DFT results

Task: estimate the MACE-MPA-0 (machine-learned potential) result for As2Ba4O in I4mm, no. 107.
Answer: formation energy -1.53 eV per atom

Task: estimate the DFT-PBEsol result for Ca3Ge5P6Sn in Cm, no. 8.
Answer: computed band gap 0.00 eV